{"compound": "hexagonal C2GaMgV4", "space_group": "P-6m2", "method": "DFT-PBEsol", "electronic density of states near the Fermi level (within about 0.2 eV) [states/eV per atom]": 0.538, "Voigt–Reuss–Hill shear modulus [GPa]": 109.0, "E_Hill [GPa]": 263.8, "C11 [GPa]": 320.6, "C12 [GPa]": 68.43, "C13 [GPa]": 81.27}
{"compound": "trigonal MgSeTe2Zn2", "space_group": "P3m1", "system": "uniaxial strain ∥ [0001]: +3.6%, transverse dimensions constant", "method": "revTPSS", "calculated smallest direct gap [eV]": 0.635}
{"compound": "ZnPt5P", "space_group": "P4/mmm", "method": "TM", "electronic density of states near the Fermi level (within about 0.2 eV) [states/eV per atom]": 0.420}
{"compound": "tetragonal Cu3Mg2Sc", "space_group": "P4/mmm", "method": "HSE12", "lowest Γ-point phonon frequency excluding acoustic modes (imaginary reported as negative) [cm⁻¹]": 93.11}